Calculated properties

formula, space group, system, functional, remark, result
gas-phase electron-impact dissociative ionization CH2(SiCl3)2 + e⁻ → SiCl3CH2⁺ (rearranged) + SiCl3 + 2e⁻, -, parent molecule: bis(trichlorosilyl)methane, r2SCAN-D4//ωB97X-D3(BJ), not checked against measurements, thermochemical threshold energy at 0 K 12.31 eV
Si3Ge (space group P-4m2) with 12.5% of the Ge atoms replaced by B (1.5×10²¹ cm⁻³), -, "ordered alloy, periodic dopants in charge state q = 0, undoped lattice parameters from r2SCAN, w/o SOC", HSE06 on r2SCAN geometries, this method missed its lab check, optical effective mass along c (undoped host with as many holes in rigid bands) 0.374 m_e; optical effective mass perpendicular to c (undoped host with as many holes in rigid bands) 0.375 m_e
F on O's site in amorphous Ga-Zn oxide (Ga:Zn = 1:5), -, -, HSE06 (relaxed in HSE06), a learned potential made the glass; not checked against measurements, "standard deviation over sites of the reaction energy of filling the O vacancy (from ½F2, charge 0 when empty and +1 when filled, Fermi level at the conduction band minimum) 0.21 eV; standard deviation over sites of the reaction energy of filling the O vacancy (from ½F2, charge +2 when empty and +1 when filled, Fermi level at the conduction band minimum) 0.51 eV"
cubic BN, -, "Cl replacing N, charge state +2, free-carrier scattering neglected, defect concentration 1 × 10²⁰ cm⁻³", r2SCAN + T-matrix and Boltzmann transport, this method missed its lab check on dopants that give free carriers; the defect's scattering is probably a little low, lattice thermal conductivity at 200 K 874 W/(m K); lattice thermal conductivity at 400 K 334 W/(m K); lattice thermal conductivity at 600 K 261 W/(m K)
beta-Ga2O3, C2/m, "P replacing O, P off-center from the threefold O site adjoining two tetrahedrally coordinated Ga, charge state +1, at 1×10²⁰ defects cm⁻³, direction-averaged, excluding scattering by free carriers", HSE06 (partly with r2SCAN force constants) + T-matrix and Boltzmann transport, the same calculation in r2SCAN missed its lab check on dopants that give free carriers, lattice thermal conductivity at 300 K (with only the defect's mass change) 16.1 W/(m K)
Ti-doped polar orthorhombic ZrO2 (Pca2₁) with Ti on 3.12% of cation sites, -, "fully relaxed, single Zr31TiO64 SQS", DFT-LDA, not checked against measurements, mean optical permittivity 5.57
intergranular diffusion of Ag along the Σ9 (221)[1-10] symmetric tilt boundary in fcc Cu, -, -, RPBE, the same calculation in r2SCAN missed its lab check, energy of the substitutional Ag above the most stable state of Ag there 0.00 eV; energy of the pair of substitutional Ag and a vacancy on Cu sites above the most stable state of Ag there 0.07 eV; energy of the Ag interstitial or interstitialcy above the most stable state of Ag there 0.77 eV
step in which adsorbed CH3CH2OH and adsorbed F react to give adsorbed CH3CH2O and adsorbed HF on Ir(111), -, -, harmonic transition-state theory on optB88-vdW//rev-vdW-DF2, the same calculation in rev-vdW-DF2 missed its lab check on barriers; a lower minimum lies just before the saddle, "log10 of the forward rate constant in s⁻¹ (200 °C, per site at unit coverages) 12.6; log10 of the forward rate constant in s⁻¹ (300 °C, per site at unit coverages) 12.9; log10 of the forward rate constant in s⁻¹ (400 °C, per site at unit coverages) 13.1"
gas-phase dissociation GeMe3Cl → GeMe2Cl + CH3, -, -, PBE0-D3(BJ)//ωB97X-D3(BJ), not checked against measurements, bond dissociation energy at 0 K 3.32 eV
gas-phase reaction MoH2Cp2 + SiCl(OSiH3)3 → MoH2CpCl + Si(OSiH3)3(cyclo[CHCHCHCHCH]), -, second reactant: a molecular model of a chloride; surface modeled: silica, ωB97X-D3(BJ), -, "activation entropy at 298 K and 1 bar (from separated reactants, singlet path) -246.3 J/(mol K); zero-point contribution to the activation enthalpy (from separated reactants, singlet path) 8.3 kJ/mol"
4H-SiC(11-20) slab with H atoms on the remaining surface sites, -, "band of the bend of SiH bonded to three C (mixed with the motion of the slab's own bonds; skeletal bend at C bonded to four Si; the 3rd highest in wavenumber of 3 such; one mode per cell) at the reacting site after the step SiH4(g) → SiH3* + H* (at two bonded surface atoms (bare Si and bare C)), 1.1 nm² surface cell", r2SCAN+rVV10, "the product may have lower forms; less sure, as it couples to atoms that were held", harmonic wavenumber 732 cm-1
free pair of neutral phosphorus and iron atoms, -, "most stable electronic state found, E = 0 for the dissociated atoms", scalar-relativistic PBE0, not checked against measurements, interaction energy (0.5 Å apart) 782.7 eV; interaction energy (0.6 Å apart) 453.7 eV; interaction energy (0.7 Å apart) 271.1 eV; interaction energy (0.8 Å apart) 157.8 eV; interaction energy (0.9 Å apart) 92.62 eV; interaction energy (1 Å apart) 55.99 eV
"fluorinated monoclinic ZrO2(-111), with 18.0 F per nm²", -, "etch step *ZrF4 + HCl(g) → *ZrF4-Cl + H (on 1 O) (HCl splitting its H-Cl bond), at a site with one Zr that starts bonded to O at 1.97, O at 1.99, O at 2.24, F at 2.02, F at 2.07, F at 2.16 and F at 2.36 Å, 1.33 nm² cell", r2SCAN+rVV10, "the saddle may be that of another motion; the surface is metastable, as it has a lower form", Zr-Cl distance at the transition state (a bond that the reaction forms) 2.46 Å; Cl-H distance at the transition state (a bond that the reaction breaks) 2.45 Å
adsorbed CHNC on Co(0001), -, -, rev-vdW-DF2, this method missed its lab check, "formation energy (against CH4(g), NH3(g) and H2(g)) 3.77 eV"
amorphous Al2O3 with 7.2×10¹⁴ OH/cm², -, "reaction C3H9OSi* + H2 → C3H10OSi + H* at a full inhibitor layer of hexamethyldisilazane (bound by SiMe3(NHSiMe3) + H* → SiC3H9* + SiC3H11N; 2.7 per nm²), 10 Pa gas pressure, 1.11 nm² cell", transition-state theory on r2SCAN+rVV10, this method missed its lab check on layers' densities and losses; one patch of a glass that a learned potential made; the slab has a lower form, Arrhenius activation energy of the reaction from the adsorbed state (250 °C) 1.62 eV; log10 of the prefactor of the reaction from the adsorbed state in s⁻¹ (250 °C) 10.5; log10 of the rate constant of the reaction from the adsorbed state in s⁻¹ (250 °C) -5.2; log10 of the reverse rate constant in s⁻¹ (250 °C) 8.1; Arrhenius activation energy of desorption of the gaseous product (250 °C) 1.15 eV; log10 of the prefactor of desorption of the gaseous product in s⁻¹ (250 °C) 18.4
bare W(110), -, "O atom (bonded to C, and to 3 W of the surface) of intact adsorbed acetone, coverage 0.88 per nm²", RPBE ΔSCF on r2SCAN+rVV10 geometries, not checked against measurements, "core-level O 1s binding-energy shift (relative to O bonded to C in gaseous acetone, after adding the adsorbate-free surface's work function) -1.19 eV"
the gas-phase dissociative ionization e⁻ + ZnMe(NEt2) → ZnMe⁺ + NEt2 + 2 e⁻, -, -, ωB97M-V//ωB97X-D3(BJ), not checked against measurements, thermochemical threshold energy at 0 K 10.31 eV
free pair of neutral germanium and bismuth atoms, -, "lowest electronic state found, classical scattering, repulsive part of the potential, vs. center-of-mass energy", scalar-relativistic LDA, not checked against measurements, momentum-transfer cross section (at 100 eV) 4.92 Å²; momentum-transfer cross section (at 300 eV) 3.22 Å²; momentum-transfer cross section (at 1000 eV) 1.85 Å²; momentum-transfer cross section (at 3000 eV) 1.02 Å²
free pair of neutral helium and lead atoms, -, "lowest electronic state found, classical scattering, repulsive part of the potential, vs. center-of-mass energy", scalar-relativistic ωB97M-V, not checked against measurements, momentum-transfer cross section (at 100 eV) 1.98 Å²; momentum-transfer cross section (at 300 eV) 1.01 Å²; momentum-transfer cross section (at 1000 eV) 0.429 Å²; momentum-transfer cross section (at 3000 eV) 0.170 Å²
the gas-phase insertion Ti(N(CH3)2)2Cl2 + SiH2 → Ti(N(CH3)2)2(SiH2Cl)Cl, -, -, ωB97X-D3(BJ), -, Ti-Cl distance (reacting bond in the first reactant) 2.23 Å; Ti-Cl Mayer bond order (reacting bond in the first reactant) 1.03; Hirshfeld charge on the Ti in the first reactant 0.45 e
bond scission of adsorbed Al(CH3O)(CH3) that gives Al(CH3)* and CH3O* on the Al-terminated (110) surface of Al3Ta, -, -, harmonic transition-state theory on RPBE//rev-vdW-DF2, -, "log10 of the forward rate constant in s⁻¹ (200 °C) 3.8; log10 of the forward rate constant in s⁻¹ (300 °C) 5.2; log10 of the forward rate constant in s⁻¹ (400 °C) 6.3; log10 of the backward rate constant in s⁻¹ (300 °C, per site at unit coverages) 10.0"
Cl substituting for Al at the Σ3 (111)[1-10] symmetric tilt grain boundary in NiAl with the CsCl structure, -, 1 solute atom per 0.57 nm², GGA-PBEsol, not checked against measurements, Rice-Wang change in the work of separation per solute atom (negative if embrittling) (solute left where the cleavage finds it) -3.16 eV
dissociation of Ta(NH2)Cl2* into Ta(NH2)Cl* and Cl* on N-terminated ε-TaN(10-11), -, -, harmonic transition-state theory on r2SCAN+rVV10//rev-vdW-DF2, the same calculation in rev-vdW-DF2 missed its lab check on barriers, "log10 of the forward rate constant in s⁻¹ (200 °C) 11.4; log10 of the forward rate constant in s⁻¹ (300 °C) 11.6; log10 of the forward rate constant in s⁻¹ (400 °C) 11.8; log10 of the backward rate constant in s⁻¹ (300 °C, per site at unit coverages) 6.3"
free pair of neutral yttrium and xenon atoms, -, "lowest electronic state found, classical scattering, repulsive part of the potential, vs. center-of-mass energy", scalar-relativistic r2SCAN, not checked against measurements, momentum-transfer cross section (at 100 eV) 6.08 Å²; momentum-transfer cross section (at 300 eV) 3.64 Å²; momentum-transfer cross section (at 1000 eV) 1.92 Å²; momentum-transfer cross section (at 3000 eV) 1.02 Å²
aqueous oxidation of the Si-Si bond of Si(OSiH3)2(SiH3)-SiH3 (a cluster model of silicon under its native oxide) by HO2⁻, -, "extra explicit H2O: 3, etchant: 1 mol/L, reaction type: multistep oxidation", LC-ωPBE-D3(BJ)/SMD//B3LYP-D4, "this method missed its lab check; rough, as its top isn't a saddle", "Gibbs energy barrier at 25 °C (largest rise from the reactants or any minimum reached first) 35.1 kJ/mol; log10 of the Eyring rate per bond in s⁻¹ (25 °C, 1 mol/L of etchant) 6.6"
β-Si3N4(0001) with 6.0 OH and 6.0 NH per nm², -, "bis(cyclopentadienyl)ruthenium adsorbed, 1.50 nm² cell, gas at 10 Pa", transition-state theory on r2SCAN+rVV10, not checked against measurements; the slab has a lower form, "log10 of the equilibrium fractional coverage by the intact molecule, ignoring reactions (250 °C) -7.2"
gas-phase dissociation Nb(NtBu)Br2 → Nb(NtBu)Br + Br, -, -, ωB97M-V//ωB97X-D3(BJ), not checked against measurements, bond dissociation energy at 0 K 4.23 eV
rhombohedral AlF3, -, interstitial Ru atom, HSE, a lower state may be missing; a further charge may be stable; this method missed its lab check, lowest stable charge -2 e
clean RuAl(110) slab, -, "Cl atom (in Cl3Hf; bonded to Hf; Cl-Hf 2.38 Å) of reacted HfCl4 (split into Cl3Hf (on Al and Ru) and Cl (on Al and Ru)), at a coverage of 1.00/nm²", r2SCAN on r2SCAN+rVV10 geometries, other products may be lower, "Bader charge of Cl (ground state) -0.64 e; Bader charge of Cl (with the core hole, counting its charge) 0.00 e; adsorbate's gain of Bader electrons with the core hole (which overstates the charge transfer) 0.56"
"loss of one H atom from adsorbed CH4 to the Ru(0001) surface, leaving CH3* and H*, at an iodine precoverage of 5.9 atoms per nm²", -, supercell area of 1.02 nm², harmonic transition-state theory on rev-vdW-DF2, this method missed its lab check on clean surfaces' barriers, "log10 of the forward rate constant in s⁻¹ (200 °C) 3.5; log10 of the forward rate constant in s⁻¹ (300 °C) 4.7; log10 of the forward rate constant in s⁻¹ (400 °C) 5.5; log10 of the backward rate constant in s⁻¹ (300 °C, per site at unit coverages) 9.3; log10 of the reaction probability per collision from the gas (300 °C, if the layer doesn't block it) -5.8"
Al(CH3)3Cl(ads) → Al(CH3)3(ads) + Cl(ads) on CoAl(110) with mixed Al/Co termination, -, -, optB88-vdW//rev-vdW-DF2, this method puts whole depositions too far uphill, reaction energy (each species adsorbed separately) -0.49 eV
titanium nitride (TiN), Fm-3m, interstitial Mo (Mo_i) diffusion, r²SCAN, not checked against measurements, migration barrier (in all three dimensions) 1.26 eV; solution energy at the highest saddle (against bulk Mo) 12.00 eV